First-principles data

Within r²SCAN+rVV10, the (001) Cs2Zn5O6 surface in F222, no. 22 is found to have a VBM depth below vacuum of 2.99 eV.